formula, space group, case, method, remark, result
isolated W atom on free-standing monolayer 1H-MoS2 with one Nb-for-Mo substitution, -, -, rev-vdW-DF2 on r2SCAN+rVV10 geometries, the same calculation in r2SCAN+rVV10 missed its lab check; a lower state that displaces an atom of the sheet isn't counted, "Eb at the lowest-energy site, relative to the free atom (positive = bound) 4.61 eV; energy of the most strongly bound site measured from the adatom state on the pristine sheet -2.48 eV"
single bismuth adatom on suspended monolayer SnS2 (1T polytype) without defects, -, -, HSE06+rVV10 on r2SCAN+rVV10 geometries, the same calculation in r2SCAN+rVV10 missed its lab check; may not be converged, "Eb at the lowest-energy site, relative to the free atom (positive = bound) 1.25 eV; ΔETS for atom permeation, referenced to the gas-phase atom 2.56 eV"
one Al atom on a free-standing 1H-WSe2 sheet with an O impurity on one Se site of the upper surface, -, -, RPBE on r2SCAN+rVV10 geometries, the same calculation in r2SCAN+rVV10 missed its lab check, "Eb at the lowest-energy site, relative to the free atom (positive = bound) 1.00 eV; ΔETS for atom permeation, referenced to the gas-phase atom 2.16 eV; energy of the most strongly bound site measured from the adatom state on the pristine sheet -0.62 eV; energy difference between the penetration transition state and an adatom on the pristine sheet, positive if the transition state is higher 2.54 eV"
Ta adatom on a free-standing 1T-HfS2 monolayer containing a single top-layer S vacancy, -, -, HSE06+rVV10 on r2SCAN+rVV10 geometries, the same calculation in r2SCAN+rVV10 missed its lab check, "Eb at the lowest-energy site, relative to the free atom (positive = bound) 5.96 eV; ΔETS for atom permeation, referenced to the gas-phase atom -3.04 eV; energy of the most strongly bound site measured from the adatom state on the pristine sheet -0.87 eV; energy difference between the penetration transition state and an adatom on the pristine sheet, positive if the transition state is higher 2.05 eV"
one Sc atom on free-standing monolayer h-BN with a single N vacancy, -, -, r2SCAN+rVV10, this method missed its lab check; a lower state that displaces an atom of the sheet isn't counted, "Eb at the lowest-energy site, relative to the free atom (positive = bound) 2.38 eV; adsorption energy at the most stable site relative to bulk Sc, negative if more stable than the bulk 1.82 eV; energy of the most strongly bound site measured from the adatom state on the pristine sheet -1.73 eV"
single lead adatom on suspended monolayer SnS2 (1T polytype) without defects, -, -, HSE06+rVV10 on r2SCAN+rVV10 geometries, the same calculation in r2SCAN+rVV10 missed its lab check; may not be converged, "Eb at the lowest-energy site, relative to the free atom (positive = bound) 2.19 eV"
"one potassium atom on a suspended hexagonal BN single layer with a four-atom nanopore centred on a missing B site, its three neighbours also missing", -, -, HSE06+rVV10 on r2SCAN+rVV10 geometries, the same calculation in r2SCAN+rVV10 missed its lab check, "Eb at the lowest-energy site, relative to the free atom (positive = bound) 0.72 eV; ΔETS for atom permeation, referenced to the gas-phase atom 1.80 eV; energy of the most strongly bound site measured from the adatom state on the pristine sheet -0.53 eV; energy difference between the penetration transition state and an adatom on the pristine sheet, positive if the transition state is higher 1.99 eV"
"one Ir atom adsorbed on a freestanding 1H-MoS2 monolayer bearing one upper-surface V_S, at 4% biaxial tension", -, -, r2SCAN+rVV10, this method missed its lab check, "Eb at the lowest-energy site, relative to the free atom (positive = bound) 5.99 eV; ΔETS for atom permeation, referenced to the gas-phase atom -3.69 eV; adsorption energy at the most stable site relative to bulk Ir, negative if more stable than the bulk 1.60 eV; energy change on moving one Ir atom from the bulk to the transition state for crossing the sheet 3.89 eV; energy of the most strongly bound site measured from the adatom state on the pristine sheet -2.52 eV; energy difference between the penetration transition state and an adatom on the pristine sheet, positive if the transition state is higher -0.23 eV"
single Li atom on free-standing monolayer 1H-WS2 with a V_WS6 vacancy complex (one W and its six S neighbours missing), -, -, RPBE on r2SCAN+rVV10 geometries, the same calculation in r2SCAN+rVV10 missed its lab check; the empty opening is metastable, "Eb at the lowest-energy site, relative to the free atom (positive = bound) 3.34 eV; ΔETS for atom permeation, referenced to the gas-phase atom -3.32 eV; energy of the most strongly bound site measured from the adatom state on the pristine sheet -2.39 eV; energy difference between the penetration transition state and an adatom on the pristine sheet, positive if the transition state is higher -2.37 eV"
Al (aluminium), Fm-3m, "interstitial-interstitial N–O complex, 108-atom host supercell, solutes separated by 2.44 Å, 2 host atoms adjacent to both, 4 aluminum atoms around N and 4 around O", PBEsol on rescaled r2SCAN geometries, "not checked against measurements; takes r2SCAN's k-mesh correction, which is too large for this functional; the interaction reaches far, so further shells and periodic images may matter", binding energy (positive for attraction) -0.102 eV
one Au atom on free-standing monolayer 1H-WS2 with one W vacancy, -, -, r2SCAN+rVV10, this method missed its lab check, "Eb at the lowest-energy site, relative to the free atom (positive = bound) 3.70 eV; adsorption energy at the most stable site relative to bulk Au, negative if more stable than the bulk 0.12 eV; energy of the most strongly bound site measured from the adatom state on the pristine sheet -2.73 eV"
"one Ir atom on free-standing monolayer 1H-MoSe2 with two Se vacancies, one in each face and as close as they can be", -, -, HSE06+rVV10 on r2SCAN+rVV10 geometries, the same calculation in r2SCAN+rVV10 missed its lab check, "Eb at the lowest-energy site, relative to the free atom (positive = bound) 5.39 eV; ΔETS for atom permeation, referenced to the gas-phase atom -5.00 eV; energy of the most strongly bound site measured from the adatom state on the pristine sheet -2.59 eV; energy difference between the penetration transition state and an adatom on the pristine sheet, positive if the transition state is higher -2.19 eV"
one Pd atom on free-standing 1L 1H-MoS2 with a 21.8°-misoriented 5-7 tilt boundary with Mo-Mo bonds, -, -, rev-vdW-DF2 on r2SCAN+rVV10 geometries, the same calculation in r2SCAN+rVV10 missed its lab check, "Eb at the lowest-energy site, relative to the free atom (positive = bound) 3.65 eV; ΔETS for atom permeation, referenced to the gas-phase atom -1.56 eV; energy of the most strongly bound site measured from the adatom state on the pristine sheet -1.30 eV; energy difference between the penetration transition state and an adatom on the pristine sheet, positive if the transition state is higher 0.79 eV"
one Zn atom on a substrate-free 1H-MoSe2 single layer with an isolated Se vacancy in the upper atomic plane of Se, -, -, rev-vdW-DF2 on r2SCAN+rVV10 geometries, the same calculation in r2SCAN+rVV10 missed its lab check, "Eb at the lowest-energy site, relative to the free atom (positive = bound) 0.74 eV; ΔETS for atom permeation, referenced to the gas-phase atom 3.17 eV; energy of the most strongly bound site measured from the adatom state on the pristine sheet -0.59 eV; energy difference between the penetration transition state and an adatom on the pristine sheet, positive if the transition state is higher 3.32 eV"
"one Ag atom on free-standing pristine monolayer 1H-MoS2, at 4% biaxial tension", -, -, RPBE on r2SCAN+rVV10 geometries, the same calculation in r2SCAN+rVV10 missed its lab check, "Eb at the lowest-energy site, relative to the free atom (positive = bound) 0.09 eV; ΔETS for atom permeation, referenced to the gas-phase atom 3.80 eV"
one Au atom adsorbed on 2% biaxially tensile-strained free-standing pristine graphene, -, -, rev-vdW-DF2 on r2SCAN+rVV10 geometries, the same calculation in r2SCAN+rVV10 missed its lab check, "Eb at the lowest-energy site, relative to the free atom (positive = bound) 0.40 eV; ΔETS for atom permeation, referenced to the gas-phase atom 9.67 eV"